Calculated properties

Q: What does harmonic transition-state theory on optB88-vdW//rev-vdW-DF2 give for Zn(C2H5)_ads + MoO2Br2_ads → Zn(C2H5)Br_ads + MoO2Br_ads over Mo(110) (remark: the same calculation in rev-vdW-DF2 missed its lab check on barriers; only an estimate, as no saddle converged; a reactant or product has no intact minimum)?
A: The log10 of the forward rate constant in s⁻¹ (200 °C, per site at unit coverages) is -0.6, the log10 of the forward rate constant in s⁻¹ (300 °C, per site at unit coverages) is 1.6 and the log10 of the forward rate constant in s⁻¹ (400 °C, per site at unit coverages) is 3.1.

Q: What does harmonic transition-state theory on RPBE//rev-vdW-DF2 give for the reaction Ru(CH2CHCH2)(CH2CCH2)* → Ru(CH2CHCH2)* + CH2CCH2* on Ru(0001)?
A: The log10 of the forward rate constant in s⁻¹ (200 °C) is 13.0, the log10 of the forward rate constant in s⁻¹ (300 °C) is 13.1, the log10 of the forward rate constant in s⁻¹ (400 °C) is 13.1 and the log10 of the backward rate constant in s⁻¹ (300 °C, per site at unit coverages) is 8.9.

Task: estimate the harmonic transition-state theory on r2SCAN+rVV10//rev-vdW-DF2 result for the reaction CH2N* → HCN* + H* on Ir(111) (remark: the same calculation in rev-vdW-DF2 missed its lab check on barriers; the saddle is mainly another motion than the bond's breaking).
Answer: log10 of the forward rate constant in s⁻¹ (200 °C) 2.8, log10 of the forward rate constant in s⁻¹ (300 °C) 4.6, log10 of the forward rate constant in s⁻¹ (400 °C) 5.8 and log10 of the backward rate constant in s⁻¹ (300 °C, per site at unit coverages) 5.0

Q: What does harmonic transition-state theory on RPBE//rev-vdW-DF2 give for SiH4* + Cl* → SiH3* + HCl* on Rh(111) (4.0 Cl/nm² precoverage) (1.01 nm² cell) (remark: an adsorbed state may be short-lived; it may split as it lands; the saddle has no imaginary mode on a rigid slab; a lower path, on which other bonds change too, may exist; DFT didn't follow the whole path)?
A: The log10 of the forward rate constant in s⁻¹ (200 °C, per site at unit coverages) is 10.5, the log10 of the forward rate constant in s⁻¹ (300 °C, per site at unit coverages) is 10.8 and the log10 of the forward rate constant in s⁻¹ (400 °C, per site at unit coverages) is 11.0.

Task: estimate the harmonic transition-state theory on r2SCAN+rVV10//rev-vdW-DF2 result for *SiH2CH3 → *SiHCH3 + *H on t-MoSi2(112) (tetragonal phase, Si-terminated) (remark: the same calculation in rev-vdW-DF2 missed its lab check on barriers; the saddle has no imaginary mode on a rigid slab).
Answer: log10 of the forward rate constant in s⁻¹ (200 °C) 9.1, log10 of the forward rate constant in s⁻¹ (300 °C) 9.5, log10 of the forward rate constant in s⁻¹ (400 °C) 9.7 and log10 of the backward rate constant in s⁻¹ (300 °C, per site at unit coverages) 6.4